r2SCAN+rVV10 predicts that a free-standing (011) slab of polar orthorhombic (Pca21) Hf0.5Zr0.5O2 with 8 cation layers (polar axis c, Hf and Zr in alternate planes, at +3% biaxial strain, bare, faces named by its polarization as cut) (remark: this method missed its lab check; the film left that phase as it relaxed, and what it became depends on the search) has a (d_7,8 − d_bulk)/d_bulk for cation planes numbered from the +P face of -40.5 %.
RPBE//rev-vdW-DF2 predicts that *CH3CCH → *CH3CC + *H over Ru(10-15) has an activation energy (E_a) relative to the adsorbed reactant state of 0.14 eV and an energy of the activated complex relative to the reactant in the gas phase of -2.05 eV.
ωB97M-V//r2SCAN+rVV10 gives the reaction Ga(CH3)3(g) + H* → Ga(CH3)2* + CH4(g) (exchange with a surface group; the molecule's C atom bonds to the surface group's H atom, and the rest of the molecule stays on the surface) at a surface P atom on H:GaP(001)-2×2 (one H per dimer, 1.18 nm² cell) (remark: not checked against measurements) a pre-reaction adsorption energy, negative when bound of -0.90 eV, an E_rxn (separated products vs. separated reactants) of -0.71 eV, a reaction energy ΔE, separated reactants → adsorbed products (before desorption) of -0.92 eV and a desorption energy of the gas-phase product of 0.21 eV.
r2SCAN+rVV10 predicts that Mo on Cd's site in wurtzite CdSe in P63mc has a nearest-neighbour Mo–Se distance, charge state +2 of 2.45 Å, a Mo off-site displacement, q = +2 of 0.02 Å, a nearest-neighbour Mo–Se distance, charge state +1 of 2.51 Å, a Mo off-site displacement, q = +1 of 0.13 Å, a nearest-neighbour Mo–Se distance, charge state 0 of 2.58 Å and a Mo off-site displacement, q = 0 of 0.07 Å.